Compound, Symmetry, System, Method, Remark, Result
m-ZrO2, -, "chromium atom occupying a zirconium lattice site, charge -1, spin 3/2, about C1 symmetry, nucleus: O with 1 Cr at 2.05 Å and 2 Zr at 2.06 to 2.14 Å, 2.05 Å from the atom with the most spin", HSE06, -, isotropic part of the ¹⁷O hyperfine tensor 3.59 MHz; ¹⁷O anisotropic HFCC A_aniso (A∥ = A_iso + 2A_aniso) 1.24 MHz; ¹⁷O quadrupole coupling constant -2.66 MHz; η_EFG 0.31; N↑ − N↓ in the atom's Voronoi cell 0.009 electrons; integrated s spin density inside the atomic PAW sphere -0.002 electrons
amorphous SiOₓ with x = 1.5 (modelled as Si44O66), -, one Ar atom, rev-vdW-DF2 on r2SCAN+rVV10 geometries, "not checked against measurements; the glass is a bond-switching model; in some cells the top is approximate, as no saddle converged", "median E_a for permeation (highest transition state on the easiest route through the glass vs. the free gas, n = 5 cells) 1.31 eV; diffusion energy barrier ΔE_diff (top of the easiest pathway through the glass, with the lowest-energy site as zero), median value for 5 cells 1.50 eV"
amorphous In-Ga-Zn-O (In:Ga:Zn = 2:1:1), -, "H atom (neighbours In at 1.74 Å (which has 4 O); nearest O at 2.55 and 2.84 Å) at an O vacancy with one H 2.1 Å away (charge -1; as H on metal; the missing O was bonded to 2 In and 1 Ga; the metals nearest to the vacant site are Ga at 1.5 Å, In at 1.7 Å, In at 2.3 Å, Ga at 3.8 Å and In at 3.9 Å)", r2SCAN, "such values missed their lab check, which had only other elements; a learned potential made the glass; metals trap two of the electrons, and in HSE06 such forms are almost never as stable as charge +1", ²H quadrupole coupling C_Q (eQV_zz/h) 0.057 MHz; quadrupolar asymmetry 0.10
"H-transfer step from adsorbed CH2C(O)CCHC to the Ir(100) surface, CH2C(O)CCHC* → CHC(O)CCHC* + H*", -, -, r2SCAN+rVV10//rev-vdW-DF2, not checked against measurements, reaction energy for separately adsorbed reactants and products -0.43 eV
molybdenite (MoS2), P63/mmc, "selenium–hydrogen complex (Se_S–H_i), 2H polytype, experimental lattice parameters, 0 charge state, C1-symmetric", RPBE, -, H-S bond distance at the defect site 1.417 Å
metal-insulator-metal stack of amorphous HfO2 and amorphous SiO2 with TiN(001) electrodes (oxygen excess of 1.7 nm⁻²), -, "interstitial H (4.0 Å into the amorphous HfO2 from the electrode's outer plane; nearest its centre are H at 0.0 Å, Hf at 1.9 Å and Hf at 1.9 Å) in a stack", PBEsol on r2SCAN geometries, "atoms' shifts narrowly missed their lab check; one small model of the interface; the stack has a lower, rebuilt form; includes a wider rearrangement of the stack", "defect-induced ΔE_B(Hf 4f) (initial state, one atom 1.9 Å from the defect center, lower of 2 distinct values there) -0.39 eV; initial-state contribution to the defect-induced Hf 4f binding-energy shift ΔE_B of an individual atom 1.9 Å from the defect center (algebraically higher of 2 distinct shifts at that distance) 0.08 eV; initial-state O 1s core-electron binding energy shift (ΔCEBE) induced by the defect on one atom lying 2.3 Å from its centre, the 3rd of 3 classes at that radius from highest to lowest value -0.23 eV; defect-induced ΔE_B(O 1s) (initial state, one atom 2.3 Å from the defect center, 2nd highest of 3 distinct values there) -0.17 eV; defect-induced ΔE_B(O 1s) (initial state, one atom 2.3 Å from the defect center, highest of 3 distinct values there) -0.04 eV; defect-induced ΔE_B(O 1s) (initial state, one atom 2.4 Å from the defect center, lower of 2 distinct values there) -0.09 eV"
aqueous Ge-O scission with HF2⁻ as the etching species (Ge(OH)3-OGe(OH)3 cluster for GeO2), -, "microsolvated with 1 extra H2O, 1 mol·L⁻¹ etchant, associative (via adduct)", PBE0-D3(BJ)/SMD//B3LYP-D4, "this method missed its lab check; in ωB97M-V/SMD it lies below a neighboring minimum, so is no barrier from that side; with so few waters the separated reactants lie too high, so the etchant seems too reactive", "relative Gibbs energy of TS2 (hydrogen transfer, 25 °C, separated reactants as zero) 7.2 kJ mol⁻¹"
clean GaP(110), -, "neutral Si atom on P's site, 1.25 nm² cell", RPBE//r2SCAN+rVV10, r2SCAN+rVV10 missed its lab check, "surface segregation energy referenced to layer 6, negative if favored -0.19 eV; ΔE_seg(L6→L2), negative for favourable segregation -0.08 eV; subsurface segregation energy from layer 6 to layer 3, negative if favored -0.01 eV; segregation energy from layer 6 to layer 4, negative if favorable -0.03 eV"